Task: estimate the PET-OMat-S (machine-learned potential) result for Mo2Nb2CN3 in I4/mmm (at 10 GPa).
Answer: volume 10.4 Å³ per atom